Calculated properties

Formula; Case; Theory; Remark; Result
reaction MoHCp(CO)3* → MoH(CO)3* + (Cp)* on Mo(110) precovered with 1.7 (Cp) per nm²; 1.75 nm² cell; optB88-vdW//rev-vdW-DF2; "the same calculation in rev-vdW-DF2 missed its lab check on clean surfaces' barriers; an adsorbed state may be short-lived; it may split as it lands; only an estimate, as no saddle converged"; intrinsic activation energy of the surface step, from the adsorbed reactant 2.81 eV
gaseous MoCl5(NH2); name: amidopentachloromolybdenum; G0W0@ωB97X-D3(BJ)//ωB97X-D3(BJ); not checked against measurements; "binding energy of occupied level 7 counted down from the HOMO, degenerate levels counted once 13.0 eV; binding energy of occupied level 8 counted down from the HOMO, degenerate levels counted once 13.4 eV; binding energy of occupied level 9 counted down from the HOMO, degenerate levels counted once 14.1 eV; binding energy of occupied level 10 counted down from the HOMO, degenerate levels counted once 14.4 eV; binding energy of occupied level 11 counted down from the HOMO, degenerate levels counted once 14.7 eV; binding energy of occupied level 12 counted down from the HOMO, degenerate levels counted once 16.1 eV"